- monoclinic potassium acid sulfate (KHSO4) (space group No. 4): HSE06 calculated bandgap energy 7.7 eV
- monoclinic AlSbI6 (space group No. 12): HSE06 calculated bandgap energy 2.8 eV
- orthorhombic Lu2BaO4 (space group No. 63): DD-r2SCANH with spin-orbit coupling calculated bandgap energy 5.5 eV
- orthorhombic FeMnTlS3 (space group No. 20): r²SCAN calculated bandgap energy 0.6 eV
- orthorhombic SnBi2S5 (space group No. 55): HSE06 calculated bandgap energy 0.7 eV
- CuCl2 (space group P21/c): r²SCAN calculated bandgap energy 0.6 eV
- tetragonal TaMg2LuN4 (space group No. 91): G0W0 with spin-orbit coupling calculated bandgap energy 1.7 eV
- monoclinic GeSi2O6 (space group No. 5): GW (G₀W₀@r2SCAN) calculated bandgap energy 8.5 eV